Simulation summary

Rb₂PdF₂Br₂ [No. 25] was studied in TM (remark: doubtful), where its hole effective mass (harmonic mean over directions) equals 2.756 m_0.
Rb₂SeCl₄Br₂ [No. 139] was studied in PBEsol, where its E_form equals -1.18 eV per atom.
YCo3B2 [P6/mmm] (at 20 GPa) was studied in HSE06, where its softest optical mode frequency at q = 0 (negative if unstable) equals 186.4 1/cm.
the strontium hafnium oxide SrHfO₃ [No. 63] (+3% biaxial strain in the (010) plane, other dimensions held) was studied in r2SCAN, where its softest optical mode frequency at q = 0 (negative if unstable) equals -78.86 1/cm, its relative permittivity ε_r (electronic contribution, averaged over directions) equals 4.068 and its directionally averaged long-wavelength refractive index equals 2.017.
Within HSE06, SnGe [P4/nmm] (remark: doubtful: it includes the strain energy of another functional's geometry) is found to have an E_form of 0.33 eV per atom.
Within rev-vdW-DF2, AuSn₂ intermetallic [No. 58] (+4.5% biaxial strain in the (010) plane) (remark: doubtful: it relaxed to a cell whose proportions differ from the given one's by over 8%; without LO-TO splitting) is found to have a highest optical phonon frequency at Γ of 148 1/cm.
the yttrium oxide Y₄O [No. 221] was studied in HSE06, where its softest optical mode frequency at q = 0 (negative if unstable) equals 136.6 1/cm.
B7NP6 [R3] (on the lattice of B7NAs6) was studied in r2SCAN (remark: without LO-TO splitting), where its highest optical phonon frequency at Γ equals 754 1/cm.
CaF2-type NiSi₂ was studied in WC, where its electronic density of states near the Fermi level (within about 0.2 eV) equals 0.297 states/eV per atom and its average Fermi velocity equals 6.587 10⁵ m/s.
Within PBEsol, Au₂ZnSiS₄ [No. 31] (-2.4% biaxial strain in the (001) plane) is found to have a strain energy E_s of 3.917 meV atom⁻¹ and an avg. in-plane stress (+ = tension) of -1.337 GPa.
the lead hafnium tin oxide Pb₂HfSnO₆ [No. 44] (on the lattice of Pb2HfTiO6) was studied in mBJ, where its computed band gap equals 2.51 eV.
Within r2SCAN, the strontium zinc oxide SrZn₂O₃ [No. 71] is found to have a relative permittivity ε_r (electronic contribution, averaged over directions) of 4.145 and a directionally averaged long-wavelength refractive index of 2.036.
the yttrium scandium vanadium oxide YScV₂O₈ [No. 82] (-1.5% biaxial strain in the (001) plane) was studied in HSE06, where its computed band gap equals 4.09 eV.
Ir2RhTe3S6 [C2/m] was studied in HISS, where its mean atomic volume equals 20.9 Å3/atom.
TaIrPtNi intermetallic [No. 119] was studied in HSE06, where its softest optical mode frequency at q = 0 (negative if unstable) equals 105.4 1/cm.
Within r2SCAN, famatinite Cu₃SbS₄ (+2.4% biaxial strain in the (100) plane) is found to have a unit-cell parameter c of 10.99 Å, a theoretical density of 4.645 g/cm^3, a mean NN distance of 2.319 Å, a minimum first-shell distance around Sb of 2.452 Å, a longest Sb–X distance (X = first-shell neighbor) of 2.452 Å and an ε_zz (z normal to the (100) plane) of -3.016 %. In experiments on unstrained Cu3SbS4 (famatinite, I-42m), the density is 4.58 g/cm³. In experiments on unstrained Cu3SbS4 (famatinite, tetragonal, I-42m), a = 5.384, c = 10.77 Å.